Computed values

SiO2 on Si0.75Ge0.25(110) strained to Si, Si dangling bond (backed by three Si, a centre of the Pb family) with N in place of the Si near the interface, 1.0 Å into the Si0.75Ge0.25 from interface 1 by DFT-HSE06 (remark: one site in one model; not checked against measurements) → passivation reaction energy (negative if exothermic) exchanging atoms with N2 molecules and Si (Fermi level at mid-gap of Si0.75Ge0.25) -1.25 eV